Relaxed structures from a DFT study of these cases:
- MoO2Cl2 adsorbed on a full inhibitor layer of octylphosphonic acid (bound by OctPO3H2 → PC8H18O3* + ½ H2; 5.0 per nm²) on bare TiN(100)
- the reaction [C8H17O3P]H* + MoO2Cl2 → [C8H17O3P]MoOCl2(OH)* at a full inhibitor layer of octylphosphonic acid (bound by OctPO3H2 → PC8H18O3* + ½ H2; 5.0 per nm²) on bare TiN(100)
- the reaction MoO2Cl2 → MoO2Cl* + Cl* at a full inhibitor layer of octylphosphonic acid (bound by OctPO3H2 → PC8H18O3* + ½ H2; 5.0 per nm²) on bare TiN(100)
- MoO2Cl2 adsorbed on a full inhibitor layer of octylphosphonic acid (bound by OctPO3H2 → PC8H18O3* + ½ H2; 5.0 per nm²), less one molecule per cell, on bare TiN(100)
- the reaction [C8H17O3P]H* + MoO2Cl2 → [C8H17O3P]MoOCl2(OH)* at a full inhibitor layer of octylphosphonic acid (bound by OctPO3H2 → PC8H18O3* + ½ H2; 5.0 per nm²), less one molecule per cell, on bare TiN(100)
- the reaction MoO2Cl2 → MoO2Cl* + Cl* at a full inhibitor layer of octylphosphonic acid (bound by OctPO3H2 → PC8H18O3* + ½ H2; 5.0 per nm²), less one molecule per cell, on bare TiN(100)

They can include metastable forms and reference structures, such as a clean host or a free molecule. Learned potentials proposed many of the starting structures, and made any amorphous part.

A slab (C64Cl2H144MoN80O26P8Ti80, net moment 1 μB), relaxed in r2SCAN+rVV10 with the first 80 atoms held:
405
Lattice="13.3585 0 0 0 13.3585 0 0 0 32.5" pbc="T T F"
N 0 0 6
N 6.679 0 6
Ti 4.676 0.668 6
Ti 11.355 0.668 6
N 2.672 1.336 6
N 9.351 1.336 6
Ti 0.668 2.004 6
Ti 7.347 2.004 6
N 5.343 2.672 6
N 12.023 2.672 6
Ti 3.34 3.34 6
Ti 10.019 3.34 6
N 1.336 4.008 6
N 8.015 4.008 6
Ti 6.011 4.676 6
Ti 12.691 4.676 6
N 4.008 5.343 6
N 10.687 5.343 6
Ti 2.004 6.011 6
Ti 8.683 6.011 6
N 0 6.679 6
N 6.679 6.679 6
Ti 4.676 7.347 6
Ti 11.355 7.347 6
N 2.672 8.015 6
N 9.351 8.015 6
Ti 0.668 8.683 6
Ti 7.347 8.683 6
N 5.343 9.351 6
N 12.023 9.351 6
Ti 3.34 10.019 6
Ti 10.019 10.019 6
N 1.336 10.687 6
N 8.015 10.687 6
Ti 6.011 11.355 6
Ti 12.691 11.355 6
N 4.008 12.023 6
N 10.687 12.023 6
Ti 2.004 12.691 6
Ti 8.683 12.691 6
Ti 0 0 8.112
Ti 6.679 0 8.112
N 4.676 0.668 8.112
N 11.355 0.668 8.112
Ti 2.672 1.336 8.112
Ti 9.351 1.336 8.112
N 0.668 2.004 8.112
N 7.347 2.004 8.112
Ti 5.343 2.672 8.112
Ti 12.023 2.672 8.112
N 3.34 3.34 8.112
N 10.019 3.34 8.112
Ti 1.336 4.008 8.112
Ti 8.015 4.008 8.112
N 6.011 4.676 8.112
N 12.691 4.676 8.112
Ti 4.008 5.343 8.112
Ti 10.687 5.343 8.112
N 2.004 6.011 8.112
N 8.683 6.011 8.112
Ti 0 6.679 8.112
Ti 6.679 6.679 8.112
N 4.676 7.347 8.112
N 11.355 7.347 8.112
Ti 2.672 8.015 8.112
Ti 9.351 8.015 8.112
N 0.668 8.683 8.112
N 7.347 8.683 8.112
Ti 5.343 9.351 8.112
Ti 12.023 9.351 8.112
N 3.34 10.019 8.112
N 10.019 10.019 8.112
Ti 1.336 10.687 8.112
Ti 8.015 10.687 8.112
N 6.011 11.355 8.112
N 12.691 11.355 8.112
Ti 4.008 12.023 8.112
Ti 10.687 12.023 8.112
N 2.004 12.691 8.112
N 8.683 12.691 8.112
N 0.001 -0.001 10.235
Ti 4.699 0.671 10.227
Ti 11.335 0.674 10.214
N 2.673 1.334 10.233
Ti 0.654 2.031 10.213
Ti 7.361 2.007 10.228
Ti 10.027 3.344 10.232
Ti 3.351 3.354 10.216
N 1.336 4.012 10.25
Ti 6.008 4.658 10.232
Ti 12.682 4.68 10.224
Ti 1.995 6.009 10.234
Ti 8.703 5.995 10.222
N 6.681 6.678 10.24
Ti 4.659 7.346 10.224
Ti 11.361 7.354 10.231
Ti 0.673 8.682 10.231
Ti 7.341 8.707 10.217
Ti 3.343 10.016 10.229
Ti 10.02 10.019 10.227
Ti 6.002 11.347 10.225
Ti 12.679 11.336 10.221
Ti 2.019 12.662 10.214
Ti 8.671 12.689 10.231
N 9.349 1.338 10.263
N 5.35 2.668 10.255
N 12.021 2.673 10.261
N 8.018 4.007 10.26
N 4.007 5.346 10.259
N 10.692 5.347 10.266
N -0.001 6.681 10.27
N 2.668 8.012 10.262
N 9.347 8.013 10.251
N 5.339 9.347 10.262
N 12.022 9.348 10.264
N 1.335 10.681 10.252
N 8.014 10.692 10.262
N 4.011 12.023 10.253
N 10.681 12.024 10.25
N 6.681 13.357 10.262
Ti 0.008 0.001 12.212
Ti 2.673 1.335 12.21
Ti 6.677 6.679 12.225
N 4.663 0.689 12.307
N 11.376 0.65 12.275
N 0.677 1.988 12.335
N 7.359 1.99 12.298
N 3.347 3.311 12.283
N 10.021 3.359 12.302
N 6.011 4.694 12.327
N 12.702 4.663 12.281
N 1.998 6.025 12.313
N 8.681 6.003 12.309
N 4.691 7.321 12.293
N 11.336 7.372 12.3
Ti 9.34 8.009 12.303
N 0.674 8.669 12.293
N 7.328 8.689 12.291
N 3.331 10.025 12.306
N 10.021 10.006 12.296
N 6.015 11.336 12.29
N 12.687 11.383 12.298
Ti 10.674 12.028 12.345
N 1.996 12.703 12.333
N 8.671 12.712 12.301
Ti 6.67 0.003 12.371
Ti 9.353 1.336 12.405
Ti 5.364 2.682 12.365
Ti 12.046 2.661 12.407
Ti 1.319 3.998 12.368
Ti 8.023 4.024 12.385
Ti 4.005 5.319 12.362
Ti 10.687 5.343 12.421
Ti -0.001 6.702 12.427
Ti 2.683 7.999 12.378
Ti 5.351 9.346 12.417
Ti 12.014 9.362 12.402
Ti 1.343 10.696 12.356
Ti 8.003 10.679 12.399
Ti 3.991 12.021 12.379
O 1.471 4.078 14.331
O 4.151 12.101 14.347
O 9.619 1.402 14.358
O 11.91 2.51 14.392
O 5.603 2.784 14.441
O 7.889 3.914 14.434
O 3.819 5.078 14.447
O 10.92 5.422 14.37
O 13.113 6.698 14.409
O 2.917 7.983 14.428
O 5.17 9.178 14.398
O 12.23 9.545 14.375
O 1.218 10.581 14.406
O 8.208 10.799 14.373
O 10.454 11.981 14.417
O 6.432 13.255 14.449
Cl 8.526 7.882 14.805
H 11.771 11.885 15.105
H 4.868 1.649 15.187
P 10.693 2.079 15.21
P 2.535 4.711 15.213
P 11.945 6.167 15.241
P 13.261 10.338 15.164
P 9.219 11.542 15.23
P 5.136 12.88 15.2
P 6.654 3.563 15.264
H 5.147 5.07 15.291
H 2.21 6.82 15.304
P 3.977 8.757 15.25
H 2.549 10.364 15.255
H 7.745 13.085 15.304
H 9.396 3.793 15.388
O 12.684 11.751 15.533
O 4.449 0.862 15.664
O 5.994 4.883 15.798
O 2.041 6.028 15.896
O 3.24 9.987 15.872
O 8.503 12.771 15.883
H 3.09 2.607 16.039
O 10.022 3.284 15.95
O 11.213 7.317 15.994
H 13.114 4.306 16.127
H 11.89 0.311 16.221
H 7.747 1.785 16.324
H 10.457 9.845 16.3
H 6.078 11.074 16.337
C 2.707 3.509 16.525
H 0.85 8.643 16.5
C 11.215 1.081 16.593
C 12.496 5.09 16.567
H 4.087 6.815 16.568
H 5.613 7.672 16.558
C 9.728 10.588 16.65
C 7.05 2.545 16.693
C 4.536 7.803 16.67
C 0.201 9.5 16.714
C 5.463 11.92 16.672
H 1.66 3.273 16.756
O 8.972 5.52 16.846
H 10.309 0.585 16.949
H 6.114 2.024 16.923
H 11.57 4.604 16.884
Mo 9.422 7.113 16.887
H 8.818 10.052 16.934
H 4.492 11.493 16.932
H 12.586 9.079 16.986
H 12.799 2.321 17.393
H 4.49 4.062 17.64
H 1.746 10.727 17.604
H 11.214 11.819 17.639
C 11.876 1.847 17.742
H 8.499 3.741 17.749
H 0.874 5.778 17.674
H 7.049 13.025 17.657
C 3.45 3.778 17.826
C 13.15 5.786 17.773
H 12.897 6.854 17.776
C 0.753 10.346 17.859
C 10.246 11.366 17.866
C 6.072 12.603 17.894
C 7.59 3.193 17.968
Cl 7.654 8.208 17.955
C 4.174 8.391 18.049
H 3.297 9.032 17.954
H 0.111 11.219 18.013
H 11.214 2.654 18.073
H 9.554 12.186 18.089
H 5.432 0.074 18.209
H 3.878 1.702 18.169
H 6.868 3.926 18.347
H 2.986 4.619 18.351
H 11.323 7.201 18.444
H 4.988 9.037 18.387
O 10.379 7.388 18.534
H 12.876 0.145 18.611
H 8.59 1.407 18.632
C 3.387 2.527 18.699
H 5.654 6.185 18.685
H 3.073 6.681 18.692
H 6.764 10.723 18.678
H 2.336 2.224 18.804
H 10.99 9.6 18.84
C 12.178 0.932 18.923
H 1.315 8.571 18.946
C 7.909 2.166 19.046
C 6.217 11.603 19.039
H 13.195 4.147 19.149
C 12.774 5.156 19.107
C 3.864 7.322 19.098
C 0.828 9.533 19.146
C 10.369 10.464 19.088
H 11.254 0.421 19.217
H 11.684 5.034 19.181
H 7.003 1.626 19.348
H 9.386 10.041 19.327
H 5.222 11.241 19.331
H 13.169 9.291 19.48
C 5.053 6.479 19.554
H 0.318 2.169 19.861
H 7.664 6.072 19.941
H 2.606 10.443 19.938
H 5.05 2.978 19.996
H 9.441 3.374 19.957
H 4.691 5.548 20.004
H 3.431 7.816 19.976
H 7.937 12.492 19.978
C 12.739 1.668 20.133
C 3.996 2.681 20.084
H 11.954 11.519 20.095
H 0.979 6.19 20.173
H 6.21 8.188 20.177
C 8.551 2.809 20.269
C 13.27 5.963 20.299
H 12.756 6.934 20.321
C 1.573 10.25 20.261
C 10.945 11.148 20.317
C 6.93 12.159 20.261
H 4.367 0.578 20.361
H 12.043 2.466 20.424
H 1.12 11.237 20.43
H 3.493 3.498 20.617
C 5.943 7.199 20.563
H 10.347 12.034 20.571
H 6.409 13.056 20.62
H 7.862 3.553 20.687
H 9.645 1.081 20.948
C 3.892 1.403 20.908
H 10.001 6.179 20.932
C 7.222 6.431 20.879
H 2.835 1.123 21.01
H 8.494 8.14 20.998
H 0.339 13.33 21.049
H 7.569 10.261 21.052
C 12.991 0.764 21.331
H 11.559 9.311 21.258
C 8.933 1.813 21.355
H 2.012 8.475 21.398
C 7.031 11.152 21.399
H 6.978 5.536 21.467
H 5.375 7.376 21.486
C 11.004 10.221 21.526
H 12.06 0.253 21.601
H 8.047 1.236 21.646
H 0.28 4.325 21.64
C 13.054 5.253 21.627
C 8.265 7.262 21.613
C 1.591 9.473 21.57
H 12.001 4.952 21.706
H 6.023 10.805 21.667
H 9.991 9.884 21.775
C 9.555 6.498 21.878
H 0.562 9.306 21.91
H 5.583 1.783 22.183
C 4.52 1.524 22.289
H 1.115 2.003 22.284
H 10.433 3.027 22.317
H 3.397 10.387 22.301
H 10.29 7.116 22.401
H 8.735 12.032 22.376
C 0.171 1.506 22.547
H 9.374 5.606 22.486
H 12.649 11.223 22.488
C 9.531 2.464 22.594
H 7.843 7.636 22.554
C 7.715 11.718 22.635
H 4.858 12.781 22.597
C 2.381 10.175 22.663
C 11.643 10.867 22.747
H 12.835 2.31 22.82
H 4.059 2.364 22.825
C 0.061 6.103 22.834
H 1.121 6.381 22.784
H 12.859 7.046 22.789
H 1.926 11.154 22.864
H 7.194 12.631 22.948
H 8.824 3.206 22.988
H 11.073 11.765 23.022
C 4.393 0.26 23.13
H 3.333 13.357 23.23
H 10.563 0.714 23.288
H 1.022 13.112 23.446
H 8.317 9.849 23.505
C 9.871 1.464 23.691
H 12.313 9.054 23.679
C 0.398 0.602 23.751
H 2.97 8.431 23.77
C 7.767 10.747 23.806
H 8.965 0.915 23.969
C 2.466 9.386 23.962
C 11.735 9.944 23.954
H 6.749 10.413 24.041
H 12.8 0.171 24.065
H 0.336 4.472 24.204
H 12.073 5.14 24.198
C 13.135 5.414 24.161
H 10.733 9.583 24.214
H 1.455 9.131 24.298
H 6.071 0.689 24.435
C 5.017 0.409 24.511
H 2.014 1.749 24.627
H 11.399 2.648 24.673
H 4.221 10.386 24.743
H 9.419 11.71 24.826
C 1.052 1.321 24.922
C 10.481 2.112 24.925
H 0.017 10.982 24.918
C 8.408 11.358 25.045
H 4.513 1.19 25.085
C 3.2 10.149 25.055
H 4.958 12.84 25.084
C 12.374 10.616 25.161
H 0.423 2.14 25.28
H 2.698 11.096 25.273
H 9.791 2.835 25.369
C 0.128 6.279 25.363
H 1.188 6.546 25.356
H 12.913 7.21 25.353
H 7.832 12.217 25.399
H 11.784 11.476 25.489
H 10.727 1.372 25.69
H 1.23 0.647 25.762
H 8.475 10.64 25.865
H 3.258 9.579 25.984
H 12.465 9.932 26.007
H 13.276 5.769 26.305

A slab (C64Cl2H144MoN80O26P8Ti80), relaxed in r2SCAN+rVV10 with the first 80 atoms held:
405
Lattice="13.3585 0 0 0 13.3585 0 0 0 32.5" pbc="T T F"
N 0 0 6
N 6.679 0 6
Ti 4.676 0.668 6
Ti 11.355 0.668 6
N 2.672 1.336 6
N 9.351 1.336 6
Ti 0.668 2.004 6
Ti 7.347 2.004 6
N 5.343 2.672 6
N 12.023 2.672 6
Ti 3.34 3.34 6
Ti 10.019 3.34 6
N 1.336 4.008 6
N 8.015 4.008 6
Ti 6.011 4.676 6
Ti 12.691 4.676 6
N 4.008 5.343 6
N 10.687 5.343 6
Ti 2.004 6.011 6
Ti 8.683 6.011 6
N 0 6.679 6
N 6.679 6.679 6
Ti 4.676 7.347 6
Ti 11.355 7.347 6
N 2.672 8.015 6
N 9.351 8.015 6
Ti 0.668 8.683 6
Ti 7.347 8.683 6
N 5.343 9.351 6
N 12.023 9.351 6
Ti 3.34 10.019 6
Ti 10.019 10.019 6
N 1.336 10.687 6
N 8.015 10.687 6
Ti 6.011 11.355 6
Ti 12.691 11.355 6
N 4.008 12.023 6
N 10.687 12.023 6
Ti 2.004 12.691 6
Ti 8.683 12.691 6
Ti 0 0 8.112
Ti 6.679 0 8.112
N 4.676 0.668 8.112
N 11.355 0.668 8.112
Ti 2.672 1.336 8.112
Ti 9.351 1.336 8.112
N 0.668 2.004 8.112
N 7.347 2.004 8.112
Ti 5.343 2.672 8.112
Ti 12.023 2.672 8.112
N 3.34 3.34 8.112
N 10.019 3.34 8.112
Ti 1.336 4.008 8.112
Ti 8.015 4.008 8.112
N 6.011 4.676 8.112
N 12.691 4.676 8.112
Ti 4.008 5.343 8.112
Ti 10.687 5.343 8.112
N 2.004 6.011 8.112
N 8.683 6.011 8.112
Ti 0 6.679 8.112
Ti 6.679 6.679 8.112
N 4.676 7.347 8.112
N 11.355 7.347 8.112
Ti 2.672 8.015 8.112
Ti 9.351 8.015 8.112
N 0.668 8.683 8.112
N 7.347 8.683 8.112
Ti 5.343 9.351 8.112
Ti 12.023 9.351 8.112
N 3.34 10.019 8.112
N 10.019 10.019 8.112
Ti 1.336 10.687 8.112
Ti 8.015 10.687 8.112
N 6.011 11.355 8.112
N 12.691 11.355 8.112
Ti 4.008 12.023 8.112
Ti 10.687 12.023 8.112
N 2.004 12.691 8.112
N 8.683 12.691 8.112
N 0 0.001 10.232
Ti 4.699 0.669 10.224
Ti 11.333 0.678 10.212
N 2.672 1.334 10.232
Ti 0.653 2.032 10.213
Ti 7.361 2.004 10.222
N 5.348 2.669 10.247
Ti 10.028 3.346 10.231
Ti 3.347 3.355 10.212
Ti 6.005 4.662 10.229
Ti 12.684 4.676 10.226
Ti 1.995 6.005 10.231
Ti 8.704 6.009 10.229
N 6.68 6.68 10.246
Ti 4.656 7.355 10.226
Ti 11.355 7.353 10.235
Ti 0.68 8.682 10.222
Ti 7.347 8.701 10.231
N 12.024 9.348 10.247
Ti 3.347 10.018 10.227
Ti 10.012 10.014 10.225
N 1.335 10.683 10.248
Ti 6.002 11.34 10.231
Ti 12.677 11.342 10.216
Ti 2.02 12.663 10.212
Ti 8.669 12.685 10.234
N 9.348 1.337 10.262
N 12.019 2.673 10.261
N 1.334 4.011 10.253
N 8.018 4.01 10.255
N 4.006 5.349 10.254
N 10.692 5.347 10.268
N 13.357 6.68 10.267
N 2.668 8.013 10.259
N 9.347 8.014 10.259
N 5.343 9.346 10.274
N 8.011 10.689 10.268
N 4.013 12.023 10.255
N 10.68 12.024 10.251
N 6.68 13.354 10.262
Ti 0.005 0.001 12.207
Ti 2.671 1.332 12.209
Ti 6.677 6.677 12.231
N 4.661 0.69 12.304
N 11.372 0.65 12.277
N 0.675 1.985 12.334
N 7.351 1.983 12.28
Ti 5.348 2.683 12.347
N 3.349 3.314 12.277
N 10.021 3.359 12.3
N 6.005 4.694 12.314
N 12.71 4.658 12.289
N 1.99 6.02 12.316
N 4.683 7.325 12.297
N 11.362 7.365 12.289
N 0.671 8.673 12.284
Ti 12.039 9.371 12.344
N 3.327 10.036 12.292
N 10.03 10.021 12.269
N 6.015 11.333 12.297
N 12.683 11.386 12.296
Ti 10.672 12.031 12.349
N 1.996 12.705 12.334
N 8.67 12.711 12.309
Ti 6.673 0.008 12.375
Ti 9.352 1.332 12.405
Ti 12.042 2.661 12.412
Ti 1.323 3.983 12.379
Ti 8.027 4.016 12.364
Ti 3.988 5.335 12.357
Ti 10.7 5.346 12.42
N 8.679 6.014 12.35
Ti 0.005 6.689 12.394
Ti 2.662 8.011 12.4
Ti 9.337 8.016 12.385
N 7.335 8.674 12.354
Ti 1.338 10.705 12.354
Ti 8.001 10.674 12.413
Ti 3.993 12.024 12.384
Ti 5.343 9.341 12.457
O 7.869 3.801 14.349
O 9.606 1.399 14.362
O 11.892 2.511 14.398
O 5.537 2.802 14.413
O 1.534 3.959 14.362
O 3.769 5.176 14.433
O 10.992 5.41 14.374
O 2.808 8.091 14.36
O 9.542 8.159 14.404
O 5.076 9.205 14.418
O 12.194 9.504 14.359
O 1.157 10.602 14.381
O 8.219 10.774 14.386
O 10.45 11.969 14.424
O 4.165 12.113 14.352
O 13.183 6.653 14.48
H 10.473 8.442 14.483
O 6.44 13.277 14.45
H 5.092 5.141 15.125
H 11.745 11.84 15.138
H 4.848 1.667 15.162
P 10.676 2.077 15.217
P 6.605 3.618 15.177
P 2.531 4.715 15.226
P 3.845 8.802 15.236
P 13.232 10.288 15.164
P 9.223 11.519 15.247
P 5.142 12.906 15.203
P 11.977 6.131 15.301
H 1.151 6.37 15.284
H 2.518 10.479 15.278
H 7.768 13.082 15.329
H 9.409 3.815 15.394
O 6.002 5.01 15.555
O 12.628 11.664 15.611
O 4.445 0.883 15.658
O 8.683 5.662 15.904
O 1.847 5.953 15.879
O 3.175 10.058 15.893
O 8.504 12.738 15.916
O 10.006 3.284 15.964
O 11.249 7.284 16.041
H 11.871 0.303 16.206
Mo 9.211 7.197 16.175
H 3.583 2.87 16.266
H 13.203 4.346 16.322
Cl 7.252 8.38 16.278
H 10.506 9.836 16.298
H 7.673 1.957 16.422
H 4.979 7.079 16.392
H 0.984 8.63 16.39
H 6.172 11.179 16.384
C 11.193 1.064 16.592
C 2.953 3.684 16.624
C 6.984 2.763 16.699
C 12.488 5.093 16.672
C 4.218 7.809 16.671
C 0.257 9.402 16.663
C 9.764 10.558 16.658
C 5.502 11.991 16.694
H 10.288 0.558 16.936
H 2 3.217 16.902
H 11.573 4.557 16.938
H 3.296 7.258 16.867
H 12.699 8.874 16.942
H 6.053 2.283 17.02
H 8.872 10 16.954
H 4.56 11.512 16.973
H 12.776 2.289 17.42
H 8.432 4.157 17.51
H 1.645 10.829 17.521
H 6.943 0.005 17.569
H 4.518 4.846 17.57
H 0.481 6.507 17.626
H 11.228 11.82 17.642
H 5.436 9.285 17.701
C 11.854 1.806 17.756
C 7.561 3.598 17.842
C 3.573 4.366 17.842
C 0.769 10.251 17.826
C 12.981 5.886 17.89
C 4.646 8.57 17.93
C 10.303 11.296 17.886
C 6.076 12.776 17.876
H 11.192 2.603 18.11
H 0 10.971 18.119
H 5.323 0.126 18.238
H 6.825 4.342 18.163
H 2.909 5.163 18.194
H 12.184 6.56 18.213
H 9.577 12.051 18.207
H 3.804 9.152 18.313
H 5.857 6.903 18.526
Cl 9.396 7.139 18.516
H 12.817 0.053 18.558
H 8.629 1.916 18.638
H 4.456 2.554 18.604
H 7.198 11.097 18.617
H 0.72 4.219 18.715
H 1.794 8.563 18.669
H 11.201 9.498 18.654
C 12.161 0.86 18.912
C 7.968 2.713 19.01
C 3.816 3.368 18.97
C 5.15 7.601 18.992
C 1.134 9.37 19.012
C 10.549 10.302 19.015
C 6.493 11.843 19.009
C 0.005 4.981 19.052
H 11.23 0.375 19.233
H 2.864 2.895 19.25
H 9.605 9.807 19.268
H 7.088 2.206 19.426
H 12.475 4.434 19.391
H 4.313 6.994 19.365
H 0.232 8.871 19.389
H 5.621 11.274 19.357
H 9.582 3.962 19.684
H 0.386 2.017 19.802
H 6.726 8.821 19.769
H 2.718 10.622 19.754
H 8.024 13.11 19.839
H 5.405 4.469 19.911
H 1.527 6.252 19.89
H 12.121 11.368 20.033
C 12.803 1.546 20.109
C 8.689 3.482 20.106
C 1.819 10.124 20.142
C 4.456 4 20.197
C 0.61 5.747 20.222
C 5.85 8.285 20.155
C 7.133 12.571 20.185
C 11.156 10.904 20.27
H 12.154 2.363 20.45
H 8.053 4.304 20.459
H 13.28 6.545 20.532
H 1.162 10.926 20.503
H 3.819 4.815 20.563
H 5.191 9.042 20.602
H 10.516 11.715 20.642
H 6.444 13.34 20.559
H 6.929 6.533 20.754
H 9.705 1.768 20.916
H 5.292 2.161 20.944
H 2.825 8.394 20.921
H 0.322 13.118 20.928
H 11.937 9.027 20.979
H 8.182 10.855 20.953
H 1.555 4.017 21.085
C 6.293 7.297 21.222
C 13.062 0.598 21.272
C 9.084 2.6 21.28
C 4.709 3.01 21.326
C 2.203 9.216 21.301
C 7.517 11.643 21.33
C 0.929 4.856 21.416
C 11.353 9.869 21.372
H 12.111 0.155 21.596
H 5.413 6.767 21.613
H 8.185 2.135 21.707
H 3.753 2.589 21.666
H 1.298 8.744 21.707
H 10.379 9.447 21.651
H 6.621 11.126 21.696
H 0.001 4.405 21.789
H 10.736 3.806 21.947
H 7.975 8.393 21.989
H 3.85 10.406 22.018
H 9.105 12.86 22.133
H 1.357 1.66 22.152
H 6.411 4.022 22.16
H 2.554 6.049 22.178
H 13.036 10.81 22.321
C 9.836 3.344 22.373
C 7.055 7.935 22.375
C 2.948 9.925 22.422
C 0.381 1.264 22.462
C 5.444 3.631 22.504
C 8.194 12.36 22.491
C 1.633 5.583 22.554
C 12.045 10.433 22.603
H 9.218 4.175 22.738
H 13.151 2.134 22.778
H 6.459 8.755 22.799
H 2.326 10.738 22.82
H 4.883 4.502 22.867
H 1.003 6.411 22.906
H 7.542 13.165 22.856
H 7.965 6.108 23.043
H 11.488 11.306 22.969
H 3.956 8.173 23.144
H 10.846 1.628 23.176
H 6.201 1.779 23.28
H 9.19 10.626 23.275
H 1.139 12.806 23.323
H 2.578 3.832 23.362
H 12.704 8.531 23.354
C 10.23 2.457 23.547
C 7.4 6.943 23.478
C 0.567 0.326 23.647
C 3.341 8.985 23.554
C 8.55 11.435 23.646
C 5.676 2.665 23.657
C 1.973 4.672 23.726
C 12.196 9.427 23.735
H 6.472 6.507 23.866
H 9.331 1.996 23.972
H 4.708 2.308 24.03
H 2.439 8.506 23.951
H 7.638 10.949 24.012
H 12.946 13.305 23.962
H 1.052 4.226 24.119
H 11.202 9.096 24.057
H 11.883 3.684 24.219
H 9.145 7.967 24.251
H 5.014 10.141 24.305
H 7.444 3.641 24.445
H 2.253 1.358 24.535
H 3.65 5.826 24.479
H 10.17 12.63 24.454
C 10.983 3.218 24.629
C 8.198 7.561 24.616
H 0.605 10.315 24.621
C 4.094 9.682 24.678
C 1.266 0.99 24.825
C 6.47 3.289 24.796
C 2.715 5.391 24.844
C 9.245 12.154 24.793
C 12.963 9.991 24.923
H 10.364 4.016 25.049
H 7.645 8.383 25.08
H 3.486 10.474 25.124
H 0.691 1.846 25.187
H 5.942 4.15 25.215
H 8.608 12.942 25.206
H 2.114 6.209 25.252
H 12.449 10.86 25.342
H 11.288 2.564 25.449
H 8.426 6.829 25.394
H 4.368 8.984 25.472
H 6.645 2.578 25.606
H 9.498 11.469 25.605
H 1.398 0.297 25.658
H 2.959 4.714 25.665
H 13.078 9.253 25.719
